According to DFT (r2SCAN), the boundary of a (40$\bar{4}$3) twin in WC (structure type WC) (remark: not checked against measurements) has a work of separation into two free surfaces of 4.36 J/m2.
At the DFT (r2SCAN) level, the bcc W(110) / 12.3 S atoms per nm² / bcc W(110) junction (listed from the bottom up, close-packed rows parallel) (remark: this method missed its lab check; an idealized interface; a small or negative work is unsure) shows a work of separation at the weakest cut of 0.08 J/m2.
According to DFT-PBEsol, the Σ87 (11 -7 2)[11-2] symmetric tilt grain boundary in bcc Mo (remark: not checked against measurements) has a work of separation into two free surfaces of 4.69 J/m2.
According to DFT-PBEsol, fcc Al Σ3 (111)[1$\bar{1}$0] symmetric tilt grain boundary (remark: not checked against measurements) has a work of separation into two free surfaces of 1.91 J/m2.